compound  symmetry  case  functional  remark  result
CaAgAsO4  Cmcm  -  r2SCAN, averaged at 300 K  -  direction-averaged hole mass 1.73 m₀
KSrCO₃F  P6̄m2  -  r2SCAN  -  density 3.04 g/cc; E_hull (compound itself excluded from the hull) 8 meV/atom; atomization energy per atom 5.41 eV/atom
lithium magnesium silicide (Li₃MgSi₂)  R3m  -  linear response in PBEsol  -  λ 0.27
Sr3Sc2O5Cl2  I4/mmm  -  r2SCAN  without LO-TO splitting  maximum zone-center phonon frequency (no LO-TO splitting) 764 1/cm
NaSmSe2  R-3m  -  r2SCAN+rVV10  -  density 5.26 g/cc; E_hull (compound itself excluded from the hull) -117 meV/atom
Heusler InPd₂Lu  -  -  PBEsol with the coupling to phonons  -  Sommerfeld coefficient 6.29 mJ/(mol K²)
Na₂TeO₃  P2₁/c  -  Boltzmann equation in r2SCAN  -  off-diagonal fraction κOD/κL at 300 K (BTE, r2SCAN) 17 %; avg. lattice thermal conductivity (LTC) at 300 K with the r2SCAN meta-GGA 1.85 W m-1 K-1; anisotropy factor κ_lat(max)/κ_lat(min) at T = 300 K from the BTE with the r2SCAN meta-GGA 1.11; smallest eigenvalue of the κL tensor at 300 K (r2SCAN-BTE) 1.77 W m-1 K-1; mean phonon Γ/ω at 300 K (r2SCAN BTE) 4.8 %
CdB₂H₈  P4̄n2  -  r2SCAN  -  Raman scattering efficiency of the strongest peak in the 1800–2800 cm⁻¹ range 317.0 10⁻⁹ per cm and steradian
calcium niobium vanadium oxide (CaNbVO₆)  P1  -  r2SCAN+rVV10  -  lowest optic-mode frequency ω_opt,min 121 1/cm; highest zone-centre vibrational frequency including the LO shift 949 1/cm; total width of the hyperbolic bands 696 1/cm
RuAsP  Pmn2₁  -  HSE06  -  theoretical direct band gap 1.69 eV
Mn2SeS  P63/mmc  -  HSE06  -  theoretical direct band gap 2.96 eV
rubidium bismuth hydride (Rb₂BiH)  Pnma  -  r2SCAN  -  ΔHf -0.36 eV/atom
cesium calcium tantalum oxide (CsCaTaO₄)  R3̄  -  r2SCAN  -  ΔHf -2.97 eV/atom
LaCs₃OBr₄  Immm  -  r2SCAN  -  magnetic moment per atom 0.00 μB per atom
bismuth thorium nitride (BiTh₂N₂)  I4/mmm  -  PBEsol  -  magnetic moment per atom 0.00 μB per atom
scheelite-type WPbO₄  -  -  HSE06  -  magnetic moment per atom 0.00 μB per atom
gallium hafnium tantalum nitride (GaHfTa₂N₂)  P6₃/mmc  -  r2SCAN  -  spectral width of the hyperbolic region 0.00 eV; CIELAB chroma C*ab 4; CIE L* 81; CIE a* 2; b* component in CIE L*a*b* color space -4; smallest principal value of ħω_p 3.08 eV
KSCN  Pmn2₁  -  r2SCAN  -  magnetic moment per atom 0.00 μB per atom
TiZrGeO₆  P312  -  r2SCAN  without LO-TO splitting  maximum zone-center phonon frequency (no LO-TO splitting) 753 1/cm
Ba₂P₇Br  P2₁/m  temperature: 300  Boltzmann equation in PET-OMAD, on a structure that the potential relaxed and DFT didn't  -  coherence (tunnelling) conductivity normalised to total κL at 300 K (BTE, MLIP force constants) 12 %; fractional four-phonon scattering rate Γ4/Γ_tot of heat-carrying phonons at 300 K from the Boltzmann transport equation (BTE) using an ML interatomic potential 15 %; cutoff MFP giving half of the total lattice thermal conductivity at 300 K by the BTE with a machine-learned force field 13.2 nm
lithium nickel silicide (Li₂NiSi)  R3̄m  -  r2SCAN  -  magnetic moment per atom 0.00 μB per atom
molybdenum lead sulfide (MoPb₁₂S₂)  R3m  -  r2SCAN+rVV10  -  ΔHf -0.15 eV/atom
MgZn3S4  P-43m  -  r2SCAN  -  magnetic moment per atom 0.00 μB per atom
scandium tantalum carbide (ScTaC₂)  C2/m  -  r2SCAN  -  density 8.92 g/cc; E_hull (compound itself excluded from the hull) 23 meV/atom; atomization energy per atom 7.61 eV/atom; electronic DOS g(EF) 0.13 per eV per atom